Simulation summary

the gas-phase dissociative electron attachment e⁻ + Ga(OEt) → Ga⁻ + OEt by B2GP-PLYP-D3(BJ)//ωB97X-D3(BJ) (remark: not checked against measurements; an atom's spin-orbit lowering may be too small; a structure keeps a stray imaginary mode) → thermodynamic threshold (T = 0 K) 3.97 eV